Simulation summary

Within PBEsol on rescaled r2SCAN geometries, the Ti-P complex formed by replacing two Ru atoms with one Ti and one P in hexagonal Ru (P6$_3$/mmc) (supercell with 96 lattice sites) (remark: not checked against measurements; the interaction reaches far, so further shells and periodic images may matter; only an order of magnitude, with no vibrational entropy) is found to have a base-10 logarithm of the mass-action constant for pair formation at 100 °C (dilute solution, concentrations per host atom) of 3.5 and a base-10 logarithm of the mass-action constant for pair formation at 400 °C (dilute solution, concentrations per host atom) of 2.4.

The C-N pair (C off-centre on a vacant Ni site and N off-centre on a vacant Ni site) in NiSi (Pnma) (MnP type structure, 96-site supercell) was studied in r²SCAN (remark: not checked against measurements; may include binding to the vacancies beside the guests; the two sharing one site, which wasn't tried, may be lower; the interaction reaches far, so further shells and periodic images may matter; only an order of magnitude, with no vibrational entropy), where its base-10 logarithm of the mass-action constant for pair formation at 100 °C (dilute solution, concentrations per host atom) equals 17.6 and its base-10 logarithm of the mass-action constant for pair formation at 400 °C (dilute solution, concentrations per host atom) equals 9.9.